| formula | case | method | remark | result |
|---|---|---|---|---|
| dissociation of gaseous Al(SH) into Al and SH | - | B2GP-PLYP-D3(BJ)//ωB97X-D3(BJ) | not checked against measurements | dissociation energy at 0 K 3.86 eV |
| gaseous SeHBr | name: bromohydridoselenium | CCSD(T)//ωB97X-D3(BJ) | not checked against measurements | vertical ionization potential 9.33 eV; ionization energy (adiabatic) 9.29 eV; VEA 0.57 eV; AEA 1.79 eV; anion vertical detachment energy 2.77 eV |